Calculated properties

## 4H-silicon carbide (P63mc), Mg-F pair (Mg(Si)–F(i)), 4H polytype, charge +1, spin 1, on the quasi-cubic site of Si, about Cs symmetry, nucleus: C with 3 Si at 1.83 to 1.85 Å and 1 Mg at 2.03 Å, 3.59 Å from the atom with the most spin
PBEsol on HSE06 geometries results
isotropic ¹³C hyperfine coupling constant: 7.61 MHz
dipolar part of the ¹³C hyperfine interaction, (A∥ − A_iso)/2: 11.2 MHz
spin density integrated over the atom's Voronoi cell: 0.237 electrons